{"formula": "NiPtCo2", "sg": "P4/mmm, no. 123", "case": "neutral nitrogen in an interstitial position (N_i), 32-site supercell", "xc": "r2SCAN", "largest atomic shift in the host crystal [Å]": 0.126}
{"formula": "vanadium monosulfide", "sg": "P-6m2, no. 187", "case": "neutral boron in an interstitial position (B_i), 36-site supercell", "xc": "r2SCAN", "largest atomic shift in the host crystal [Å]": 0.137}
{"formula": "Pt2YGe2", "sg": "P4/nmm, no. 129", "case": "neutral carbon in an interstitial position (C_i), 30-site supercell", "xc": "PBEsol", "largest atomic shift in the host crystal [Å]": 0.265}
{"formula": "Li2RbSbSe4", "sg": "I-42m, no. 121", "case": "neutral krypton in an interstitial position (Kr_i), 64-site supercell", "xc": "r2SCAN", "largest atomic shift in the host crystal [Å]": 0.773}
{"formula": "GdCsS2", "sg": "R-3m, no. 166", "case": "neutral native gadolinium interstitial (Gd_i), 28-site supercell", "xc": "PBEsol", "largest atomic shift in the host crystal [Å]": 0.549}
{"formula": "ZnRh3", "sg": "P63/mmc, no. 194", "case": "neutral carbon in an interstitial position (C_i), 24-site supercell", "xc": "r2SCAN", "largest atomic shift in the host crystal [Å]": 0.080}
{"formula": "K2Pd3Se4", "sg": "Fddd", "case": "neutral He interstitial, 36-atom cell", "xc": "r2SCAN", "largest atomic shift in the host crystal [Å]": 0.364}
{"formula": "Hf10PtSb5", "sg": "C2", "case": "neutral H interstitial, 32-atom cell", "xc": "r2SCAN", "largest atomic shift in the host crystal [Å]": 0.056}
{"formula": "SrBeAsH", "sg": "P3m1", "case": "neutral H interstitial, 36-atom cell", "xc": "r2SCAN", "largest atomic shift in the host crystal [Å]": 0.133}
{"formula": "Ag12InAl3", "sg": "P4/mmm", "case": "neutral Al interstitial, 32-atom cell", "xc": "r2SCAN", "largest atomic shift in the host crystal [Å]": 0.923}
{"formula": "AlB3N3As", "sg": "Pm, no. 6", "case": "neutral nitrogen vacancy defect (VN) (site 1 of 3), 32-site supercell", "xc": "r2SCAN", "largest atomic shift in the host crystal [Å]": 0.429}
{"formula": "Y4AsSe3", "sg": "Pm-3m", "case": "neutral As interstitial, 32-atom cell", "xc": "r2SCAN", "largest atomic shift in the host crystal [Å]": 2.441}
{"formula": "RhCuF6", "sg": "P-31c, no. 163", "case": "neutral native copper interstitial (Cu_i), 48-site supercell", "xc": "r2SCAN", "largest atomic shift in the host crystal [Å]": 0.208}
{"formula": "Co3NiGe8", "sg": "C2", "case": "neutral Ge interstitial, 36-atom cell", "xc": "r2SCAN", "largest atomic shift in the host crystal [Å]": 2.312}
{"formula": "IrNiKCl6", "sg": "P312, no. 149", "case": "neutral native chlorine interstitial (Cl_i), 27-site supercell", "xc": "r2SCAN", "largest atomic shift in the host crystal [Å]": 0.267}
{"formula": "Pd3YMg2", "sg": "P4/mmm, no. 123", "case": "neutral oxygen in an interstitial position (O_i), 24-site supercell", "xc": "r2SCAN", "largest atomic shift in the host crystal [Å]": 0.376}